Computed values

formula & space group & case & functional & result \\
\hline
Bi3SbO7 & P-1 & gap: HSE06 & the Bethe-Salpeter equation (on r2SCAN's bands) & lowest singlet exciton binding energy from the Bethe–Salpeter equation 0.332 eV; first bright exciton energy above S1 208 meV; E(first non-dark singlet) − E(S1) 56 meV; first bright exciton's total oscillator strength 0.19 per nm³; first bright exciton's oscillator strength in its most strongly absorbed polarisation 0.6 per nm³; energy of the lowest singlet exciton relative to the lowest triplet 81.9 meV \\
Ir9Y2B6 & R-3m & spin-orbit: if heavy & Eliashberg theory (on r2SCAN's linear response, with PBEsol's spin-orbit correction) & superconducting critical temperature Tc from the isotropic Eliashberg equations 0.0 K; r2SCAN superconducting critical temperature from the anisotropic Eliashberg equations with any spin–orbit coupling (SOC) correction applied 0.0 K; electron-phonon coupling constant λ 0.24; ω_log (r2SCAN, with any SOC correction) 18.7 meV; Sommerfeld constant from r2SCAN with any spin-orbit coupling correction included 8.58 mJ/(mol K²); λ⟨ω²⟩ (r2SCAN, with any SOC correction) 290 meV² \\